First-principles data

compound  method  energy relative to the starting structure [eV]
Si: the Si(001) surface with 2 P and 2 H added, structure e972ed  r²SCAN  0.37